{"compound": "tetragonal SSb5Sr8", "space_group": "I-4", "method": "r²SCAN", "lattice constant a [Å]": 9.837, "lattice constant c [Å]": 10.00}
{"compound": "orthorhombic AsTe3Y4", "space_group": "Cmmm", "method": "r²SCAN", "lattice constant a [Å]": 8.705, "lattice constant b [Å]": 12.20, "lattice constant c [Å]": 4.261}